{"compound": "Na3RuO4", "space_group": "P2/c", "system": "double counting: following, bands: pbesol, kelvin: 600", "method": "PBEsol+DMFT at 600 K, paramagnetic", "gap of the paramagnet by DMFT [eV]": 1.1, "paramagnet's largest lasting local moment along one axis by DMFT [μB]": 2.36, "largest instantaneous local moment along one axis by DMFT [μB]": 2.67}
{"compound": "Rb2CuPd2S4", "space_group": "Fmmm", "method": "r2SCAN+rVV10", "gain of a spin spiral over the lowest collinear order [meV per magnetic atom]": 0.0, "twist of the spin spiral [° per nm]": 0, "angle from collinear of the spiral's nearest spins that turn [°]": 0.00}
{"compound": "orthorhombic InAlN2", "space_group": "Pna2_1, orthorhombic", "system": "(210) face", "method": "r²SCAN", "surface energy [J/m²]": 1.9}
{"compound": "Zn2SiO4", "space_group": "I-42d", "method": "GGA-PBEsol", "bulk modulus [GPa]": 143}
{"compound": "rhombohedral ScOBr", "space_group": "R-3m, rhombohedral", "system": "(0001) face", "method": "r2SCAN+D4", "ionization potential [eV]": 7.1}
{"compound": "Mn2Co5Be", "space_group": "Amm2", "method": "r²SCAN", "shear modulus [GPa]": 96, "Young's modulus [GPa]": 240}
{"compound": "rhombohedral Re3C", "space_group": "R-3m, rhombohedral", "method": "r²SCAN", "energy of formation [eV per atom]": 0.4}
{"compound": "trigonal LiY", "space_group": "P-3m1, trigonal", "method": "r²SCAN", "net moment [μB per atom]": 0.0}
{"compound": "rhombohedral Y8CrCo15", "space_group": "R-3m, rhombohedral", "method": "r²SCAN", "density [g/cm³]": 7.27, "energy above competing phases [meV/atom]": 69, "cohesive energy [eV/atom]": 4.53, "states at Fermi level [per eV per atom]": 0.54}
{"compound": "triclinic Ag2SiO5", "space_group": "P1, triclinic", "method": "r²SCAN", "volume [Å³ per atom]": 16}
{"compound": "monoclinic NiMoO3", "space_group": "P2_1/m, monoclinic", "method": "r2SCAN+U", "energy of formation [eV per atom]": -1.7}
{"compound": "orthorhombic Mn2WO5", "space_group": "Pbca, orthorhombic", "method": "r2SCAN+U", "theoretical band gap [eV]": 2.5}
{"compound": "K4Fe3GaO8", "space_group": "P21/c", "method": "r2SCAN+U", "density [g/cm³]": 3.57, "energy above competing phases [meV/atom]": 29}
{"compound": "monoclinic SiO2", "space_group": "C2/m, monoclinic", "method": "r²SCAN", "density [g/cm³]": 2.30, "cohesive energy [eV/atom]": 6.44, "experiment": "SiO2 (phase not stated): density 2.65 g/cm³ (crystalline), cohesive energy 433 kcal/mol"}
{"compound": "cubic Fe4Co3Ni", "space_group": "Im-3m, cubic", "method": "r²SCAN", "bulk modulus [GPa]": 197}
{"compound": "InZr3F13", "space_group": "R-3m", "method": "r2SCAN+rVV10", "bulk modulus [GPa]": 41}